Calculated properties

| Compound | Symmetry | System | Theory | Remark | Result |
|---|---|---|---|---|---|
| SrZnGa$_2$Sn | Imm2 | - | r2SCAN+SOC | - | volume 23 Å³ per atom |
| H$_3$CuZnO$_3$Cl | P2$_1$/m | V$_{H}^{0}$ center (site 1 of 2), 36-atom cell | HSE06 hybrid DFT | - | calculated gap between filled and empty levels 1.337 eV; net spin moment of the cell 3 μB; largest spin moment on one atom 0.764 μB |
| SrRh$_2$Sn$_2$ | I4/mmm | (100) facet, 6.6 Å film | HISS | - | calculated band gap 0.0 eV |
| Ba2TiS3Se | Immm | (010) surface, 9.8 Å film | r2SCAN meta-GGA | - | surface energy 0.4 J/m² |
| 3R-Lu$_2$CCl$_2$ | - | two-dimensional structure, 2 layers | TM | - | ionization energy 5.7 eV |
| TaMo3 | P4/nmm | - | r2SCAN+SOC | - | density of states within about 0.2 eV of the Fermi level 0.383 states/eV per atom |
| Ti$_4$VN$_4$ | I4/m | (001) facet, 6.3 Å film | HSE06 hybrid DFT | doubtful: it includes the strain energy of another functional's geometry | surface energy 1.4 J/m² |
| YTe$_2$ | P4/nmm | Te$_{Y}^{0}$ center, 24-atom cell, Y-rich | vdW-DF-C09 | doubtful: it includes the strain energy of another functional's geometry | formation energy 6.6 eV |
| ordered CdS$_{0.2}$Te$_{0.8}$ | Cm | (010) facet, 6.8 Å film | DFT (PBEsol) | - | ionization energy 5.4 eV |
| Ca$_2$HfTaN$_4$ | P2/m | N$_{i}^{0}$ center, 32-atom cell, from the pure elements | DFT (PBEsol) | - | formation energy 2.7 eV |
| Ba5Bi2O2 | C2/m | - | DFT (PBEsol) | - | bulk modulus 29 GPa |
| KAuCl2 | P63/mmc | - | WC | - | electron effective mass 0.65 electron masses |
| ScNi2Al3 | P63/mmc | Cu substituting for Ni, 1 in 16 | HSE06 hybrid DFT | - | density of states within about 0.4 eV of the Fermi level 0.305 states/eV per atom |
| SrNiTeO$_6$ | P312 | (11$\bar{2}$0) facet, 5.0 Å film | DFT (PBEsol) | doubtful: the gap is so narrow that the bands may be crossed or inverted | calculated band gap 0.1 eV |
| Cs$_3$KNa$_2$P$_3$H$_3$ | R3 | - | PET-MAD-S 1.6+D3(BJ) (machine-learned potential) | - | shear modulus (Hill average) 10.55 GPa; Young's modulus (Hill average) 26.05 GPa; highest zone-centre vibration of the computed cell 2197 cm⁻¹; energy of mixing from CsNaPH and CsKPH in the P3m1 structure -1.051 meV/atom; Poisson's ratio (Hill average) 0.234; longitudinal speed of sound in a polycrystal 3.221 km/s |
| Mg2GeO4 | Fddd | - | r2SCAN meta-GGA | - | lattice constant a 5.996 Å; lattice constant b 9.602 Å; lattice constant c 10.80 Å |